Calculated properties

[r²SCAN on HSE06 geometries] hexagonal La2O3 (space group P-3m1), F on O's site next to a vacancy of La, charge -3, spin 1/2, on the O site with 4 La at a mean 2.39 Å, about Cs symmetry, nucleus: La with 7 O at 2.31 to 2.72 Å, 3.96 Å from the atom with the most spin, mean of 2 alike: net spin on the atom (in its Voronoi cell) = 0.006 electrons
[DD-PBE0 on HSE06 geometries] monoclinic HfO2 (space group P21/c), Nb on Hf's site next to interstitial H, charge +1, spin 1/2, about C1 symmetry, nucleus: Hf with 7 O at 2.04 to 2.24 Å, 3.52 Å from the atom with the most spin: net spin on the atom (in its Voronoi cell) = 0.003 electrons
[PBEsol on HSE06 geometries] silicon, Se on a lattice site complexed with Ga on a lattice site (Se_Si–Ga_Si), charge 0, spin 1/2, about C3v symmetry, nucleus: Ga with 3 Si at 2.38 Å and 1 Se at 2.63 Å, part of the defect, 4.11 Å from the atom with the most spin (remark: probably depends on the cell's size): net spin on the atom (in its Voronoi cell) = 0.025 electrons
[HSE06] sinoite (disilicon dinitride oxide), Si-site B complexed with Si-site Al (B_Si–Al_Si), charge +1, spin 3/2, about C1 symmetry, nucleus: Si with 1 O at 1.61 Å and 3 N at 1.69 to 1.78 Å, 1.78 Å from the atom with the most spin: net spin on the atom (in its Voronoi cell) = -0.002 electrons, net s spin on the atom (in its PAW sphere) = -0.003 electrons, net p spin on the atom (in its PAW sphere) = -0.009 electrons, net d spin on the atom (in its PAW sphere) = 0.003 electrons
[DD-PBE0 on HSE06 geometries] 4H-silicon carbide, Si-site Nb (Nb_Si), 4H polytype, charge -1, spin 1, on the quasi-cubic site of Si, about C3v symmetry, nucleus: Si with 4 C at 1.88 to 1.90 Å, 4.52 Å from the atom with the most spin, mean of 3 alike: net spin on the atom (in its Voronoi cell) = 0.002 electrons
[r²SCAN on HSE06 geometries] α-Al2O3 (space group R-3c), Ca on Al's site next to F on O's site, charge +2, spin 1, about C1 symmetry, nucleus: Ca with 1 F at 2.10 Å and 5 O at 2.14 to 2.28 Å, part of the defect, 4.06 Å from the atom with the most spin: net spin on the atom (in its Voronoi cell) = 0.026 electrons
[HSE06] cubic Y2O3 (space group Ia-3), Ni on Y's site, charge 0, spin 1/2, on the Y site with 6 O at a mean 2.28 Å, about Ci symmetry, nucleus: Y with 6 O at 2.23 to 2.34 Å, 3.96 Å from the atom with the most spin, mean of 2 alike: net spin on the atom (in its Voronoi cell) = 0.000 electrons, net p spin on the atom (in its PAW sphere) = -0.001 electrons
[PBEsol on HSE06 geometries] diamond-cubic Ge (space group Fd-3m), vacancy of Ge next to interstitial F, at the measured lattice, charge 0, spin 1/2, about Cs symmetry, nucleus: Ge with 4 Ge at 2.45 Å, 6.15 Å from the atom with the most spin (remark: sensitive to the k-mesh): net spin on the atom (in its Voronoi cell) = 0.024 electrons
[PBEsol on HSE06 geometries] gallium arsenide, Ga-site Si complexed with As-site N (Si_Ga–N_As), charge 0, spin 1/2, about Cs symmetry, nucleus: Ga with 4 As at 2.45 to 2.48 Å, 7.59 Å from the atom with the most spin, mean of 2 alike (remark: this charge is never the stable one; probably depends on the cell's size): net spin on the atom (in its Voronoi cell) = 0.017 electrons
[HSE06] HZO (space group Pc), Zr-site Y complexed with O-site F (Y_Zr–F_O), polar orthorhombic phase, Hf and Zr in alternate (001) planes, charge -1, spin 1/2, on the O site with 1 Hf and 2 Zr at a mean 2.11 Å, about C1 symmetry, nucleus: Y with 7 O at 2.14 to 3.05 Å and 1 F at 2.34 Å, part of the defect, 4.01 Å from the atom with the most spin (remark: this charge is never the stable one): net spin on the atom (in its Voronoi cell) = 0.000 electrons
[DD-PBE0 on HSE06 geometries] zinc-blende SiGe (space group F-43m), interstitial vanadium (V, which isn't a vacancy), an ordered alloy, charge +1, spin 2, about Td symmetry, nucleus: Ge with 4 Si at 2.40 Å, 6.21 Å from the atom with the most spin, mean of 24 alike (remark: the ground state is unsure; a mean over unlike nuclei or directions): net spin on the atom (in its Voronoi cell) = 0.005 electrons
[PBEsol on HSE06 geometries] ZrSiO4 (space group I41/amd), La on Zr's site next to a vacancy of O, charge +2, spin 1/2, about C1 symmetry, nucleus: La with 7 O at 2.28 to 2.44 Å, part of the defect, 4.85 Å from the atom with the most spin (remark: the defect's images may have set the spin's place): net spin on the atom (in its Voronoi cell) = 0.007 electrons